| Crystal | Symmetry | Theory | Formation enthalpy [eV per atom] |
|---|---|---|---|
| Cu2HgO2 | C2/m, no. 12 | r2SCAN+U | -0.50 |
| Tl2Pt3Sb2O12 | C2/m, no. 12 | r2SCAN+rVV10 | -1.01 |